Formula & Case & Theory & Remark & Initial-state ΔBE(O 1s), avg. of the 3 atoms bonded to 3 In vs. avg. of all O [eV] & Mean initial-state 1s binding energy of the 3 O atoms bound to 3 In and 1 Ga minus that of all O atoms [eV] & Mean initial-state 1s binding energy of the 3 O atoms bound to 3 In and 1 Zn minus that of all O atoms [eV] & Mean initial-state 1s binding energy of the 7 O atoms bound to 1 In and 2 Ga minus that of all O atoms [eV] & Site-averaged initial-state O 1s core-electron binding energy (CEBE) shift in the 1 In + 1 Ga + 1 Zn coordination environment (16 sites, zero at the mean of all O) [eV] & Site-averaged initial-state O 1s core-electron binding energy (CEBE) shift in the 1 In + 1 Ga + 2 Zn coordination environment (4 sites, zero at the mean of all O) [eV] \\
\hline
amorphous InGaZnO$_4$ with a low mass density of 4.75 g cm⁻³ & 96 O atoms, pristine, quenched model 5 & DFT-r2SCAN & not checked against measurements; a learned potential made the glass & -0.43 & 0.55 & 0.47 & 0.02 & -0.01 & 0.22 \\